Simulation summary

Crystal & Space group & Functional & Result \\
\hline
NdFeRu & Imma & r²SCAN & energy lowering from the most stable collinear to a non-collinear spin structure 0.0 meV per magnetic atom; noncollinear stabilization energy with the crystal structure held fixed 0.0 meV per magnetic atom; E(lowest coplanar or collinear) − E(noncoplanar) 0.0 meV per magnetic atom; stabilisation energy of the lowest-energy order found (collinear or non-collinear) with respect to the candidate's own magnetic order 0.0 meV per magnetic atom; energy of the FM state above the lowest magnetic order (collinear or noncollinear) 0.0 meV per magnetic atom \\
Fe$_{2}$TcAl & Fm$\bar{3}$m, No. 225 & r²SCAN & energy lowering from the most stable collinear to a non-collinear spin structure 2.6 meV per magnetic atom; noncollinear stabilization energy with the crystal structure held fixed 6.5 meV per magnetic atom; E(lowest coplanar or collinear) − E(noncoplanar) 0.0 meV per magnetic atom; stabilisation energy of the lowest-energy order found (collinear or non-collinear) with respect to the candidate's own magnetic order 2.6 meV per magnetic atom; angle between the closest noncollinear magnetic moments 69 °; net magnetic moment per magnetic atom with unconstrained spin directions 0.00 μB \\
CaVO2 & R-3m & r2SCAN+U & energy lowering from the most stable collinear to a non-collinear spin structure 6.8 meV per magnetic atom; noncollinear stabilization energy with the crystal structure held fixed 13.9 meV per magnetic atom; E(lowest coplanar or collinear) − E(noncoplanar) 0.0 meV per magnetic atom; stabilisation energy of the lowest-energy order found (collinear or non-collinear) with respect to the candidate's own magnetic order 6.8 meV per magnetic atom; angle between the closest noncollinear magnetic moments 120 °; net magnetic moment per magnetic atom with unconstrained spin directions 0.00 μB \\
ZnNi$_{2}$O$_{4}$ & I4$_{1}$/a, No. 88 & r²SCAN & energy lowering from the most stable collinear to a non-collinear spin structure 0.0 meV per magnetic atom; noncollinear stabilization energy with the crystal structure held fixed 0.0 meV per magnetic atom; E(lowest coplanar or collinear) − E(noncoplanar) 0.0 meV per magnetic atom; stabilisation energy of the lowest-energy order found (collinear or non-collinear) with respect to the candidate's own magnetic order 0.0 meV per magnetic atom; net magnetic moment per magnetic atom with unconstrained spin directions 1.00 μB; magnetisation μ₀M with spins free to rotate 0.34 T \\
AgCr3O8 & C2/m & r2SCAN+U & energy lowering from the most stable collinear to a non-collinear spin structure 0.6 meV per magnetic atom; noncollinear stabilization energy with the crystal structure held fixed 0.0 meV per magnetic atom; E(lowest coplanar or collinear) − E(noncoplanar) 0.0 meV per magnetic atom; stabilisation energy of the lowest-energy order found (collinear or non-collinear) with respect to the candidate's own magnetic order 0.6 meV per magnetic atom; angle between the closest noncollinear magnetic moments 72 °; net magnetic moment per magnetic atom with unconstrained spin directions 0.00 μB \\